Computed values

We ran r2SCAN+rVV10 on the (010) surface of orthorhombic NbFeGe (Pnma, No. 62) (9.5-Å-thick slab) (remark: doubtful: it includes the strain energy of another functional's geometry) and found that its E_surf is 2.0 J/m².

When the (100) surface of tetragonal TiRu4Ge3 (I4/mmm, No. 139) (6.4-Å-thick slab) is calculated with MACE-MPA-0 (machine-learned potential), the E_surf is 1.6 J/m².

We ran r²SCAN on the (110) surface of zinc-blende AlAs (12.1-Å-thick slab) and found that its E_surf is 0.9 J/m².

We ran PET-MAD-S 1.6 (machine-learned potential) on the (001) surface of orthorhombic Ti5NbRu6 (Immm, No. 71) (19.5-Å-thick slab) and found that its E_surf is 2.7 J/m².

When the (110) surface of tetragonal TiNb2CN2 (I4/mmm, No. 139) (6.5-Å-thick slab) is calculated with HSE (remark: doubtful: it includes the strain energy of another functional's geometry), the E_surf is 1.6 J/m².

We ran MACE-MPA-0 (machine-learned potential) on the (11-20) surface of rhombohedral Hf2TiNbN4 (R3m, No. 160) (4.7-Å-thick slab) and found that its E_surf is 2.5 J/m².

We ran PBEsol+D3 on the (11-20) surface of RbKZn2P2 (P-3m1) (10.1 Å film) (remark: doubtful: it includes the strain energy of another functional's geometry) and found that its E_surf is 0.7 J/m².

When the (100) surface of V10Mo (C2/m) (15.9 Å film) is calculated with r2SCAN-L (remark: doubtful: it includes the strain energy of another functional's geometry), the E_surf is 2.8 J/m².

When the (110) surface of tetragonal GdPtSi (I41md, No. 109) (7.2-Å-thick slab) is calculated with GGA-PBEsol, the E_surf is 1.4 J/m².

When the (010) surface of TaV5C6 (C2/m) (4.4 Å film) is calculated with GGA-PBEsol, the E_surf is 3.5 J/m².

When the (010) surface of monoclinic MoRuGe4 (P21/m, No. 11) (3.5-Å-thick slab) is calculated with GGA-PBEsol, the E_surf is 1.5 J/m².

We ran HISS on the (101) surface of Ti4CoGe3 (I4/mcm) (8.8 Å film) (remark: doubtful: it includes the strain energy of another functional's geometry) and found that its E_surf is 2.0 J/m².

We ran r2SCAN-L on the (010) surface of TiIr (Cmcm) (12.2 Å film) (remark: doubtful: it includes the strain energy of another functional's geometry) and found that its E_surf is 2.3 J/m².

When the (11-20) surface of ZrTa2WC4 (R3m) (7.9 Å film) is calculated with MACE-MPA-0 (machine-learned potential), the E_surf is 2.6 J/m².

In the lab, Y2O3 (cubic, Ia-3) shows a mean surface energy of 1.66 J/m² (surface enthalpy). We ran HSE on the (001) surface of Gd2S3-type Y2O3 (Pnma, No. 62) (19.2-Å-thick slab) and found that its E_surf is 1.9 J/m².

We ran PBEsol+D3 on the (010) surface of Na4TlI5 (Immm) (13.2 Å film) (remark: doubtful: it includes the strain energy of another functional's geometry) and found that its E_surf is 0.2 J/m².

We ran r2SCAN+rVV10 on the (10-11) surface of rhombohedral Ta5Ni8 (R-3m, No. 166) (4.1-Å-thick slab) and found that its E_surf is 2.9 J/m².

When the (10-10) surface of hexagonal CrRh5 (P-62m, No. 189) (12.0-Å-thick slab) is calculated with GGA-PBEsol, the E_surf is 3.1 J/m².

We ran r2SCAN+SOC on the (001) surface of tetragonal Zr4NbC4 (I4/m, No. 87) (9.3-Å-thick slab) (remark: doubtful: it includes the strain energy of another functional's geometry) and found that its E_surf is 1.7 J/m².

When the (11-20) surface of rhombohedral Pb3Sn2Se2Te3 (R3m, No. 160) (8.8-Å-thick slab) is calculated with HSE, the E_surf is 0.2 J/m².

When the (010) surface of BaHOBr (Pnma) (6.5 Å film) is calculated with HSEsol+SOC (remark: doubtful: it includes the strain energy of another functional's geometry), the E_surf is 0.4 J/m².

When the (10-10) surface of hexagonal RhSn (P63/mmc, No. 194) (10.1-Å-thick slab) is calculated with r2SCAN+SOC (remark: doubtful: it includes the strain energy of another functional's geometry), the E_surf is 1.2 J/m².

When the (100) surface of Zr2Ta2WC5 (C2/m) (18.4 Å film) is calculated with r²SCAN, the E_surf is 3.3 J/m².

We ran r2SCAN+rVV10 on the (10-10) surface of kotulskite (PdTe) (P63/mmc, No. 194) (3.6-Å-thick slab) (remark: doubtful: it includes the strain energy of another functional's geometry) and found that its E_surf is 0.5 J/m².